Computed values

Immm Nb3B4(001) on R-3m Bi2Te3(0001) was studied in r²SCAN+rVV10, where its minimum interfacial distance equals 2.76 Å and its interface dipole barrier equals -0.346 eV.
Within r²SCAN+rVV10, Si (110) [Fd$\bar{3}$m] grown on B$_{6}$As (10$\bar{1}$1) [R$\bar{3}$m] is found to have a minimum interfacial distance of 1.98 Å and an interface dipole barrier of -0.556 eV.
Within r²SCAN+rVV10, I4/mcm Mo5Si3(100) on Imm2 SrSi6N8(100) is found to have a minimum interfacial distance of 2.08 Å and an interface dipole barrier of -0.619 eV.
Al (100) [Fm$\bar{3}$m] grown on RbF (100) [Fm$\bar{3}$m] was studied in r²SCAN+rVV10, where its minimum interfacial distance equals 3.34 Å and its interface dipole barrier equals 1.20 eV.